Computed values

According to WC, monoclinic TaNbPd<sub>4</sub> [#12] (remark: doubtful: it includes the strain energy of another functional's geometry) has an energy of mixing from TaPd2 and NbPd2 in the Immm structure of 0.592 meV/atom.